First-principles data

Task: estimate the RPA@r2SCAN result for V₄Ni₂Pd (Cmmm, No. 65).
Answer: mixing energy relative to V₄Ni₃ and V₄Pd₃ in the P6/mmm structure -6.843 meV atom⁻¹